First-principles data

Ba3HfMnO9Ti (P3m1, No. 156)
functional: rMS-RPBEl
formation energy per atom: -2.80 eV per atom